Computed values

Q: What does DFT-r2SCAN give for HfNi2Sn2 (P4/nmm, #129)?
A: The bare plasma frequency ω_pl is 3.65 eV, the Fermi-surface rms average of v_F is 5.10 ×10⁵ m/s, the resistivity–mean free path product (ρλ) is 19.5 ×10⁻¹⁶ Ω m², the lowest plasma frequency ω_p is 3.33 eV, the maximum plasma energy ħω_p is 3.80 eV and the product of resistivity and electron mean free path along the most favourable axis is 17.0 ×10⁻¹⁶ Ω m².